A (11-20)-oriented surface of Ba2NH (barium hydride nitride) in P-3m1 (slab thickness = 7.7 Å) was studied in r2SCAN meta-GGA, where its calculated energy band gap equals 0.6 eV. Within DFT (PBEsol), a lead-for-tin substitution in SnZnY in P63/mmc (site fraction 1/12) is found to have an electronic DOS in a window of about ±0.4 eV centered on the Fermi energy of 0.207 states/eV per atom.